DFT results

AlCa4P (P2/c); DFT-r2SCAN; density of states at the Fermi level 0.31 per eV per atom
VNb3S6 (P6_322); DFT-r2SCAN; density of states at the Fermi level 0.036 per eV per atom